First-principles data

At the perturbation theory (r2SCAN) level, monoclinic Pb2Bi2O2S3 (C2/m) shows an electronic dielectric constant supplied to AMSET of 10.0.
At the perturbation theory (r2SCAN) level, orthorhombic Na2PtO2 (Immm) shows an electronic dielectric constant supplied to AMSET of 4.2.